amorphous SiO2 with 4.1 OH per nm², reaction O-H* + (O)2Zr(NEtMe)2* → (O)3Zr(NEtMe)* + HNEtMe (later ligand exchange; following O-H* + Zr(NEtMe)4 → O-Zr(NEtMe)3* + HNEtMe and then O-H* + O-Zr(NEtMe)3* → (O)2Zr(NEtMe)2* + HNEtMe; the grafted Zr is bonded to two O of the surface), 1.45 nm² cell / r²SCAN+rVV10 (remark: may be largely strain; one patch of a glass that a learned potential made) / new Zr-O bond length in the product 2.00 Å